Calculated properties

Y3Sc3P2As3Sb [Cm] | hybrid DFT (HSE06) | N(E) within ~0.4 eV of E_F: 0.086 states/eV per atom | formation energy referenced to the C2/m phases of Sc6P2As3Sb and Y6P2As3Sb: 28.20 meV atom⁻¹
Hf2ZrRhAu2Al3 [Amm2], Sc substituting for Zr, 1 in 4 | r2SCAN+D3(BJ)-ATM | N(E) within ~0.4 eV of E_F: 0.495 states/eV per atom
RhPtPdSn [Pmmm], neutral Rh-on-Sn antisite defect, 32 atoms per supercell | DFT (r2SCAN) | N(E) within ~0.4 eV of E_F: 0.924 states/eV per atom
Nb2W3Si3C8 [P3m1] | DFT (r2SCAN) (remark: doubtful: differences from other cells or methods may come from unequal k-meshes, smearings or other settings) | N(E) within ~0.4 eV of E_F: 0.426 states/eV per atom